Simulation summary

## intermetallic Mg2ScZn (110) surface [P4mm, tetragonal], 8.9 Å film
r²SCAN results
surface energy per unit area: 0.98 J/m2

## ScAlO3 perovskite [Pnma], (100) surface, 7.8 Å film
LDA results
IP: 6.77 eV